At the linear response in r2SCAN level, Ti2ZnN [No. 63] shows an electron-phonon coupling λ in r2SCAN of 0.45.